Computed values

[rev-vdW-DF2] ordered ZrS0.5Se1.5 [Pmn21]: effective mass of electrons = 0.57 m0
[GGA-PBEsol] GaSO3H [P-1]: effective mass of electrons = 0.98 m0
[BEEF-vdW] Ga2 S3 Te2 [C2/m]: effective mass of electrons = 0.56 m0
[rev-vdW-DF2] ordered P2Se2.75S0.25 [P1] (remark: doubtful: it relaxed to a cell whose proportions differ from the given one's by over 8%): effective mass of electrons = 0.71 m0
[mBEEF] B8P2As2Bi3Sb [Pm] (remark: doubtful): effective mass of electrons = 0.33 m0
[rVV10] Hf5S6Se4 [C2/m], sheet, 2 layers (remark: doubtful): effective mass of electrons = 0.53 m0
[r²SCAN] Ca6 P5 Sb1 [P31m]: effective mass of electrons = 0.30 m0
[GLLB-SC] SnZnSSe [P3m1], sheet, 1 layer: effective mass of electrons = 0.61 m0
[r²SCAN] Cs2CdGeS4 [I-4]: effective mass of electrons = 0.48 m0
[r²SCAN] Zn5In2Te4Se4 [C2]: effective mass of electrons = 0.13 m0
[PBEsol+D3] Br2 Cl2 H2 Li1 Rb1 [C2]: effective mass of electrons = 0.39 m0
[DFT-LDA] ZrS3 (zirconium trisulfide) [P21/m]: effective mass of electrons = 0.76 m0